According to DFT-PBEsol, MgPb$_{3}$Se$_{6}$Sn$_{2}$ (space group P3m1) has a bulk modulus of 56 GPa.

At the DFT-PBEsol level, FeNi2Te4 (space group C2/m) shows a bulk modulus of 101 GPa.

At the SevenNet-0 (machine-learned potential) level, Cu$_{3}$Pd$_{4}$ (space group R3) shows a bulk modulus of 157 GPa.

According to PET-OMAD-S (machine-learned potential), HfO$_{8}$TiZr$_{2}$ (space group Cmmm) has a bulk modulus of 209 GPa.

At the PET-OMat-S (machine-learned potential) level, HfZrN2Se (space group C2/m) shows a bulk modulus of 148 GPa.

According to PET-OMat-S (machine-learned potential), ZrAsP (space group P4/nmm) has a bulk modulus of 110 GPa.

At the DFT-PBEsol level, GeS$_{2}$Sc$_{4}$Si (space group I$\bar{4}$m2) shows a bulk modulus of 93 GPa.

At the DFT-PBEsol level, LiRhSiTi (space group F$\bar{4}$3m) shows a bulk modulus of 167 GPa.

According to DFT-PBEsol, AgPtRuTi (space group Pmmm) has a bulk modulus of 224 GPa.

At the DFT-PBEsol level, Cu$_{2}$In$_{2}$MgSe$_{5}$ (space group Cm) shows a bulk modulus of 59 GPa.

At the AM05 level, Ni$_{2}$Si$_{3}$ (space group P6$_{3}$/mmc) shows a bulk modulus of 176 GPa.

According to PET-OMAD-S (machine-learned potential), RbLiS (space group P4/nmm) has a bulk modulus of 26 GPa.